Calculations on monoclinic Hf<sub>2</sub>InTe<sub>4</sub> (P2/m, No. 10) with r²SCAN+rVV10 yield a Fermi-level density of states of 0.37 per eV per atom.

With HSE06, we obtain for AsPO4 (Pnma) a computed direct band gap of 6.50 eV and a computed fundamental gap including spin–orbit effects of 6.49 eV.

With r²SCAN, we obtain for La2Mg4CuAu (Amm2) a bulk modulus of 52 GPa.

With r²SCAN+rVV10, we obtain for monoclinic C<sub>13</sub>H<sub>9</sub>ClOS (P2<sub>1</sub>, No. 4) a band gap pressure coefficient of -150 meV/GPa, a computed dE_g/d ln V of 1.70 eV, a computed slope of the minimum direct gap vs. ln(V/V<sub>0</sub>) of 0.76 eV and a hydrostatic bulk modulus of 11.3 GPa.